PBEsol on HSE06 geometries gives an N vacancy (charge -3; 6.2 Å into the amorphous Si3N4 from the interface; nearest its centre are Si at 1.4 Å, Si at 1.7 Å and Si at 1.8 Å) in a stack of SiO2 film on Si3N4 (remark: atoms' shifts narrowly missed their lab check; one small model of the interface; not converged with the cell's size) a N 1s ΔBE due to the defect (initial state, single atom, r = 3.3 Å from the defect centre) of -0.89 eV, a Si 2p ΔBE due to the defect (initial state, single atom, r = 3.4 Å from the defect centre) of -1.91 eV, a N 1s ΔBE due to the defect (initial state, single atom, r = 3.4 Å from the defect centre) of -1.50 eV and a Si 2p ΔBE due to the defect (initial state, single atom, r = 3.5 Å from the defect centre) of -0.97 eV.